Al1 As1 P1 Tl1 (Cc); PBEsol; mean Tl-site bond distance (CN = 4): 2.642 angstrom